Calculations on a C atom (in a molecule with no bond to the surface; bonded to 2 H, C and S; one of 2 alike) of intact adsorbed Et2S on (101) surface of α-cristobalite SiO2 with a single-silanol density of 4.9 nm⁻² (coverage 0.61 per nm²) with HSE06 ΔSCF on r²SCAN+rVV10 geometries (remark: not checked against measurements) yield a core-level C 1s binding-energy shift (relative to C bonded to 2 H, C and S in gaseous Et2S) of -0.33 eV.
With HSE06 at r²SCAN's lattice, we obtain for the (As_N + Be_i) complex in hexagonal GaN (charge +2, Cs symmetry, local vibrational mode: the 3rd highest of 7, mostly of atoms other than the defect's Be, in a phonon gap) (remark: its lab check passed, but had no case like this) a harmonic vibrational wavenumber of 502 cm-1.
With r2SCAN, we obtain for a Zn atom (bonded to 3 O; to 4 O without the defect; 1.71 Å from the defect) at an O vacancy holding one H (charge -1; as H on metal; the missing O was bonded to 1 In, 2 Ga and 1 Zn; nearest metals Ga at 1.5 Å, Zn at 1.7 Å, In at 2.4 Å, Ga at 2.5 Å and Ga at 2.9 Å) in InGaZnO4 in the amorphous state (remark: such values missed their lab check; a learned potential made the glass; it may ionize in a larger cell; metals trap two of the electrons, and in HSE06 such forms are almost never as stable as charge +1) a C_Q(⁶⁷Zn) of 20.3 MHz and an electric-field-gradient (EFG) asymmetry η of 0.27.
With LAK on r²SCAN geometries, we obtain for an O atom (neighbours Ga at 1.85 Å (which has 3 O), Zn at 1.90 Å (4 O), In at 2.05 Å (5 O); 3.2 Å from the defect) at an O vacancy holding one H (charge 0; as H on metal; the missing O was bonded to 2 Ga and 1 Zn; nearest metals Zn at 1.7 Å, Ga at 1.9 Å, Ga at 1.9 Å, Ga at 3.1 Å and Zn at 3.3 Å) in a-InGaZnO (In:Ga:Zn = 1:2:1) (remark: not checked against measurements; a learned potential made the glass; it may ionize in a larger cell; this form is never the stable one in HSE06) an isotropic hyperfine interaction constant of the ¹⁷O nucleus of -91.0 MHz, an oxygen-17 principal hyperfine parameter A of smallest magnitude of -80.0 MHz, an intermediate-magnitude ¹⁷O A-tensor principal component of -81.0 MHz and a ¹⁷O hyperfine principal value (largest in magnitude) of -111 MHz.
With ωB97M-V with measured sublimation enthalpies, we obtain for deposition of solid Ni from gaseous Ni(CH2CHCH2)2 and N2H4 by Ni(CH2CHCH2)2 + 3 N2H4 → Ni + 6 HCN + 8 H2, with all other species gaseous (remark: this method missed its lab check) a ΔH_298K for the reaction of 3.47 eV.
Calculations on Ti on Si's site next to interstitial H in β-Si3N4 (P63/m) (net spin 0 μB at charge -1 and 1 μB at charge -2) with r2SCAN yield a mass-weighted lattice relaxation ΔQ between the -1 and -2 charge states of 1.25 amu^½ Å and a largest single-atom relaxation between charge states -1 and -2 of 0.13 Å.
With r2SCAN, we obtain for a Zn atom (bonded to 4 O at 1.85 to 2.06 Å) in a-Ga-Zn-O (cation ratio Ga:Zn = 2:1) (defect-free, quenched sample 3) (remark: such values missed their lab check; a learned potential made the glass) a C_Q(⁶⁷Zn) of -31.7 MHz and an electric-field-gradient (EFG) asymmetry η of 0.70.
With r2SCAN, we obtain for H_i defect in amorphous In-La oxide, cation ratio In:La = 5:1 (remark: a learned potential made the glass; probably too shallow; leaves out levels buried in the valence band) a std. dev. over sites of the occupied H KS level, charge -1 of 0.26 eV.